DFT results

HSE06 predicts that a neutral native Y interstitial in orthorhombic GaCu4Y (space group Cmmm, #65) (pure-element reservoirs, 36-atom supercell) (remark: doubtful: it includes the strain energy of another functional's geometry) has a defect formation enthalpy ΔHf of 2.95 eV. rVV10 predicts that a neutral W-on-Mo antisite (next to 3 S and 3 Te) in WMo2S5Te (space group P3m1) (36-atom cell, from the pure elements) has a defect formation enthalpy ΔHf of 0.42 eV. mBEEF predicts that the neutral Ni vacancy (site 3 of 3) in hexagonal Ni7Mo (space group P-6m2, #187) (Mo-rich case, periodic cell with 24 atoms) (remark: doubtful: it includes the strain energy of another functional's geometry) has a defect formation enthalpy ΔHf of 1.74 eV. r2SCAN gives a neutral O interstitial defect in tetragonal Pt2YLa2 (space group P4/mbm, #127) (pure-element reservoirs, 30-atom supercell) a defect formation enthalpy ΔHf of -6.00 eV. PBEsol predicts that the neutral Au vacancy (site 1 of 2) in tetragonal Au5PdCa8 (space group I-4, #82) (pure-element reservoirs, 28-atom supercell) has a defect formation enthalpy ΔHf of 1.43 eV. MACE-MPA-0 (machine-learned potential) gives the neutral Y vacancy in orthorhombic Zn4YCa (space group Immm, #71) (pure-element reservoirs, 24-atom supercell) a defect formation enthalpy ΔHf of 2.57 eV. r2SCAN+rVV10 gives the neutral Cu vacancy (site 1 of 2) in orthorhombic VCu3Se2Te2 (space group Cmm2, #35) (pure-element reservoirs, 32-atom supercell) (remark: doubtful: it includes the strain energy of another functional's geometry) a defect formation enthalpy ΔHf of 0.96 eV. LDA gives the neutral Sn vacancy in tetragonal BiSn2Ba5 (space group I4/mcm, #140) (pure-element reservoirs, 32-atom supercell) (remark: doubtful: it includes the strain energy of another functional's geometry) a defect formation enthalpy ΔHf of 2.89 eV. PET-OMat-S (machine-learned potential) gives the neutral Ni vacancy (site 2 of 5) in tetragonal GaNi14Mo (space group P4/mmm, #123) (pure-element reservoirs, 32-atom supercell) a defect formation enthalpy ΔHf of 1.31 eV. rev-vdW-DF2 gives a neutral Ga vacancy (site 3 of 3) in Sc2RhGa8 (space group Cmmm) (33-atom cell, from the pure elements) (remark: doubtful: it includes the strain energy of another functional's geometry) a defect formation enthalpy ΔHf of 1.15 eV. SOGGA11 gives the neutral H vacancy in tetragonal Ca5Ge3H (space group I4/mcm, #140) (pure-element reservoirs, 36-atom supercell) (remark: doubtful: it includes the strain energy of another functional's geometry) a defect formation enthalpy ΔHf of 0.21 eV. r2SCAN+D3(BJ)-ATM predicts that a neutral native Al interstitial in monoclinic Al4MgO7 (space group C2/c, #15) (pure-element reservoirs, 48-atom supercell) (remark: doubtful: it includes the strain energy of another functional's geometry) has a defect formation enthalpy ΔHf of 4.89 eV.